DFT results

crystal	space group	functional	remark	energy of mixing ΔE$_{mix}$ (reference states: HfRe$_2$ and ZrRe$_2$, both in space group P63/mmc) [meV atom⁻¹]
HfZrRe4	P63mc	AM05	doubtful: it includes the strain energy of another functional's geometry	0.030